DFT results

SevenNet-l3i5 (machine-learned potential) run on ordered Ta₀.₅Nb₀.₅C (Pmmn) (remark: without LO-TO splitting) finished: ω_max(Γ) = 625 cm-1
DFT-PBE run on HgPbSSe (Pmm2) finished: V/N = 28 A^3/atom
GFN1-xTB (tight binding) run on InGa2P3 (I-4m2), +4.5% shear strain between [100] and [001] finished: elastic strain energy = 6.697 meV per atom, shearing stress (τ) = 2.039 GPa
WC run on CoTe (P63/mmc), on the lattice of CrTe finished: total magnetic moment per atom = 0.8 μB/atom